Computed values

Calculations on the (100) facet of Sc₅Al₃ [I4/mmm] (10.9 Å thick layer) with r²SCAN+rVV10 yield a surface energy γ of 1.46 J/m².

With HSE, we obtain for the (010) facet of ordered Zr₀.₅Ti₀.₅Si₂ [P1̄] (15.1 Å thick layer) (remark: doubtful: it includes the strain energy of another functional's geometry) a surface energy γ of 1.77 J/m².

Calculations on the (100) facet of LaZnRhGe₂ [I4̄m2] (8.3 Å thick layer) with optB88-vdW (remark: doubtful: it includes the strain energy of another functional's geometry) yield a surface energy γ of 1.28 J/m².

Calculations on the (110) facet of Al₂CO [I4̄2d] (4.7 Å thick layer) with HSE yield a surface energy γ of 2.11 J/m².

With GGA-PBEsol, we obtain for the (110) surface of BaCa2Mg [P4mm] (11.6 Å film) a surface energy γ of 0.49 J/m².

With PET-OMat-S (machine-learned potential), we obtain for the (110) facet of Rh₄PtAl₅ [P4/mmm] (8.3 Å thick layer) a surface energy γ of 1.56 J/m².

With r²SCAN+D3(BJ)-ATM, we obtain for the (010) facet of Zr₂N₂O [C2/m] (8.5 Å thick layer) a surface energy γ of 1.43 J/m².

With HSE, we obtain for the (100) facet of FrAuSe [Cmcm] (10.9 Å thick layer) a surface energy γ of 0.13 J/m².

With r²SCAN, we obtain for the (010) surface of Ca3Pt4Ga2 [C2/m] (8.5 Å film) a surface energy γ of 1.15 J/m².

With GGA-PBEsol, we obtain for the (112̄0) facet of CsMoTeO₆ [P312] (5.4 Å thick layer) a surface energy γ of 0.29 J/m².

With optB88-vdW, we obtain for the (100) facet of SrPdRuGe₂ [I4̄m2] (6.3 Å thick layer) (remark: doubtful: it includes the strain energy of another functional's geometry) a surface energy γ of 1.32 J/m².

Calculations on the (112̄0) facet of NaYTl₂Cl₆ [R3̄] (15.0 Å thick layer) with r²SCAN+SOC (remark: doubtful: it includes the strain energy of another functional's geometry) yield a surface energy γ of 0.28 J/m².

With HISS, we obtain for the (001) facet of HfZrCoAs [P2₁/m] (14.0 Å thick layer) (remark: doubtful: it includes the strain energy of another functional's geometry) a surface energy γ of 1.91 J/m².

Calculations on the (010) surface of Cd3Se2Te [Fdd2] (19.8 Å film) with HSE yield a surface energy γ of 0.26 J/m².

With GGA-PBEsol, we obtain for the (100) surface of SrPd2GaSn [P4/nmm] (6.9 Å film) a surface energy γ of 0.97 J/m².

With GGA-PBEsol, we obtain for the (010) surface of Ga2AsSb [Pmn21] (16.7 Å film) a surface energy γ of 0.55 J/m².